Crystal, Symmetry, Case, Method, Remark, Result
α-quartz SiO2, P3221, "As on Si's site next to F on O's site, charge 0", DFT-r2SCAN, -, "O Bader charge (one atom, 4.4 Å from the defect center) -1.62 e; O Bader charge (one atom, 4.5 Å from the defect center) -1.62 e; O Bader charge (one atom, 4.7 Å from the defect center) -1.62 e; Si Bader charge (one atom, 5.0 Å from the defect center) 3.23 e"
amorphous Al2O3 with 7.2 OH groups/nm², -, "surface O atom (bonded to 2 H and Al; donating an H bond to Br; 0.1 Å below the adsorbate-free surface's top heavy atom) beside reacted HBr (split into Br (with no bond to the surface) and H (on O)), coverage = 0.90/nm2", r²SCAN on r²SCAN+rVV10 geometries, "one small patch, and a learned potential made the glass; the surface is metastable, as it has a lower form; other products may be lower", ground-state partial charge on O from Bader analysis -1.40 e; atoms-in-molecules (AIM) charge on O with the core vacancy present and its charge counted -0.89 e
amorphous InGaZnO4 with 6.9 OH groups/nm², -, "surface O atom (bonded to 2 H and Zn; donating an H bond to Cl, donating an H bond to O; 0.2 Å below the adsorbate-free surface's top heavy atom) beside reacted HCl (split into Cl (on In) and H (on O)), coverage = 0.86/nm2", r²SCAN on r²SCAN+rVV10 geometries, "one small patch, and a learned potential made the glass; the surface is metastable, as it has a lower form; other products may be lower", ground-state partial charge on O from Bader analysis -1.36 e; atoms-in-molecules (AIM) charge on O with the core vacancy present and its charge counted -1.10 e
amorphous HfO2 with 6.7 OH groups/nm², -, "O atom (in CH3O3S; bonded to S, and to Hf of the surface; one of 2 alike) of reacted MeSO3H (split into CH3O3S (on Hf) and H (on O)), coverage = 0.84/nm2", r²SCAN on r²SCAN+rVV10 geometries, "one small patch, and a learned potential made the glass; other products may be lower", ground-state partial charge on O from Bader analysis -1.39 e; atoms-in-molecules (AIM) charge on O with the core vacancy present and its charge counted -0.80 e; Bader electron gain ΔN of the adsorbate in response to core ionization (overestimates the transferred charge) 0.15; CLS_max − CLS_min for O 1s over like atoms (initial state) 0.07 eV
Nb, Im-3m, "interstitial O atom, most favorable position, O 6-fold coordinated by Nb", DFT-r2SCAN, -, net Bader charge of oxygen -1.38 e; O Bader volume 8.9 Å3